Calculations on L12 Fe3Ge with r2SCAN yield an α_V/3 at 100 K of 6.8 ppm/°C, an α_V/3 at 200 K of 10.6 ppm/°C, an α_V/3 at 300 K of 11.7 ppm/°C, an α_V/3 at 400 K of 12.1 ppm/°C, an α_V/3 at 500 K of 12.3 ppm/°C and an α_V/3 at 700 K of 12.4 ppm/°C. Calculations on D03 Fe3Co in Fm-3m with r2SCAN yield an α_V/3 at 1000 K of 11.9 ppm/°C and an α_V/3 at 1300 K of 12.2 ppm/°C. With r2SCAN+rVV10, we obtain for Ba4In2Te2S5 in P4/mbm an α_V/3 at 100 K of 12.7 ppm/°C, an α_V/3 at 200 K of 15.2 ppm/°C, an α_V/3 at 300 K of 15.9 ppm/°C, an α_V/3 at 400 K of 16.1 ppm/°C, an α_V/3 at 500 K of 16.3 ppm/°C and an α_V/3 at 700 K of 16.4 ppm/°C. With r2SCAN, we obtain for zinc-blende magnesium sulfide an α_V/3 at 1000 K of 7.0 ppm/°C and an α_V/3 at 1300 K of 7.1 ppm/°C. With r2SCAN, we obtain for alpha-gallium arsenate an α_V/3 at 100 K of 4.2 ppm/°C, an α_V/3 at 200 K of 7.3 ppm/°C, an α_V/3 at 300 K of 9.0 ppm/°C, an α_V/3 at 400 K of 9.9 ppm/°C, an α_V/3 at 500 K of 10.4 ppm/°C and an α_V/3 at 700 K of 10.9 ppm/°C. Calculations on FeIr3 in Pm-3m with r2SCAN yield an α_V/3 at 100 K of 5.9 ppm/°C, an α_V/3 at 200 K of 7.8 ppm/°C, an α_V/3 at 300 K of 8.3 ppm/°C, an α_V/3 at 400 K of 8.5 ppm/°C, an α_V/3 at 500 K of 8.6 ppm/°C and an α_V/3 at 700 K of 8.7 ppm/°C. With r2SCAN, we obtain for In4GeS4 in Pa-3 an α_V/3 at 1000 K of 7.5 ppm/°C and an α_V/3 at 1300 K of 7.5 ppm/°C. With r2SCAN+U, we obtain for ZnV2O4 in I41/a an α_V/3 at 1000 K of 7.5 ppm/°C and an α_V/3 at 1300 K of 7.7 ppm/°C.